Simulation summary

Compound & System & Functional & Remark & Core-level Hf 4f7/2 binding energy (from the vacuum level of the adsorbate-free surface, calibrated to one measured line) [eV] \\
\hline
monoclinic HfO$_{2}$($\bar{1}$11) hydroxylated to 2.3 bridged and 2.3 terminal OH groups/nm² & surface Hf atom (bonded to 6 O, and to Cl of the adsorbate; 1.9 Å below the adsorbate-free surface's top heavy atom) beside intact adsorbed HCl, coverage 0.76 per nm² & HSE06 ΔSCF on r2SCAN+rVV10 geometries & its lab check passed, but had no case like this; its calibration, in a metal, may not carry over; at best metastable, as a reacted form is lower; less sure for a transition metal in a compound & 21.55 \\